{"formula": "hexagonal WSeTe", "sg": "P6̄m2", "xc": "optB88-vdW", "volume [Å³/atom]": 24}
{"formula": "trigonal ordered GaSe₀.₈₇₅S₀.₁₂₅", "sg": "P3m1", "xc": "SevenNet-0+D3(BJ) (machine-learned potential)", "volume [Å³/atom]": 24}